Within LAK on r2SCAN geometries, 3C-SiC (F-43m) with As on 6.25% of the Si sites (3.0×10²¹ cm⁻³) (periodic array of neutral dopants, at the undoped r2SCAN lattice, no spin-orbit coupling) (remark: the same calculation in HSE06 missed its lab check) is found to have a Fermi level position above the VBM of 2.984 eV, an electron Drude effective mass of 0.428 m_e and an intraband plasma frequency of 3.12 eV. Within LAK on r2SCAN geometries, P6_3mc ZnO with a substitutional Sb_Zn concentration of 5.9×10²⁰ cm⁻³ (1.39% of Zn sites) (periodic impurity array (q = 0), undoped r2SCAN latt. params., site sym. 3m, w/o SOC) (remark: the same calculation in HSE06 missed its lab check; another form is close in energy, and other methods may prefer it) is found to have a Fermi level position above the VBM of 2.393 eV, an optical band gap widening of 1.019 eV, an electron Drude effective mass of 0.431 m_e and an intraband plasma frequency of 1.37 eV. R3m-phase InGaZnO₄ doped on the In site at Ge/(Ge + In) = 25 at.% (3.1×10²¹ Ge atoms/cm³) (gallium and zinc occupying different crystal layers, neutral dopant superlattice, r2SCAN cell parameters of the undoped host, SOC excluded) was studied in DFT-r2SCAN (remark: the same calculation in HSE06 missed its lab check), where its Fermi level position above the VBM equals 3.372 eV, its optical band gap widening equals 1.628 eV, its electron Drude effective mass equals 0.667 m_e and its intraband plasma frequency equals 2.52 eV.